{"formula": "IrPS", "sg": "Pca21, #29", "xc": "r2SCAN", "crystal density [g cm⁻³]": 9.30, "signed distance to the hull of all other phases (positive above) [meV/atom]": -212, "E_coh [eV atom⁻¹]": 5.37, "expt.": "IrPS (pyrite type): density 9.4 g/cm³ (298 K, X-ray density)"}